DFT results

## BaLa3 [R-3m], (10-10) surface, 10.8 Å film
r2SCAN meta-GGA results
surface formation energy: 0.6 J m-2

## NbV2 [No. 194]
HSE12s results
DOS within ~0.4 eV of E_F: 0.800 states/eV per atom

## Rh4Co [No. 166], (11-20) facet, 4.0 Å slab
r2SCAN+rVV10 results
work function: 4.6 eV

## KPrS2 [No. 166]
LDA+U results
magnetic moment: 0.0 Bohr magnetons per atom

## TaMo3Se6Te2 [No. 1]
HSE06+D3(BJ) results
DOS within ~0.4 eV of E_F: 0.274 states/eV per atom

## Cu2Te [No. 63], two-dimensional structure, 2-layer
r2SCAN+rVV10 results
cleavage energy E_cl: 0.7 J m-2

## Ru2Si [No. 62]
HSE06 hybrid DFT results
remark: doubtful: it includes the strain energy of another functional's geometry
heat of formation: -0.5 eV per atom

## GaAlN2 [Pna21]
DFT (PBEsol) results
volume: 11 Å3/atom

## Ti2TaMoPt4Al8 [No. 42]
LAK results
remark: doubtful: it includes the strain energy of another functional's geometry
ΔH_mix relative to TiMoPt2Al4 (Pmm2) and TiTaPt2Al4 (Pmm2): -0.354 meV per atom

## Sc4Rh2CoPd [No. 166], (10-10) facet, 3.9 Å slab
HSE06 hybrid DFT results
theoretical band gap: 0.0 eV

## Co4PdNi [Amm2], (110) surface, 5.4 Å film
HSE06 hybrid DFT results
theoretical band gap: 0.0 eV

## RuInO4, film, in (001) orientation,, thickness t ≈ 8 Å (ordered-cell indices), S substitution at the outermost O sites
r2SCAN meta-GGA results
work function: 6.0 eV

## Y5HfN6 [No. 12]
r2SCAN+D3(BJ)-ATM results
DOS within ~0.4 eV of E_F: 0.124 states/eV per atom

## MnAl12 [No. 204], Tl at the Al position, Tl doping level: 8.33%
WC results
DOS within ~0.4 eV of E_F: 0.326 states/eV per atom

## HfTi2CrC4 [No. 12], (010) facet, 7.7 Å slab
DFT-LDA results
remark: doubtful: it includes the strain energy of another functional's geometry
surface formation energy: 3.4 J m-2

## Ga4Al2N3P3 [No. 146]
DFT (PBEsol) results
volume: 15 Å3/atom